Computed values

Q: What does r²SCAN give for Cs5Cl4I (space group P4/mmm)?
A: The electron effective mass is 0.46 m_e.

Task: estimate the r²SCAN result for GeSiC2 (space group R3m).
Answer: electron effective mass 0.31 m_e